First-principles data

Task: estimate the PET-MAD-S 1.6 (machine-learned potential) result for In2Cu2Pd2ZrHf (P-4m2).
Answer: E_mix (ref. ZrPdCuIn and HfPdCuIn, both F-43m) -1.465 meV/atom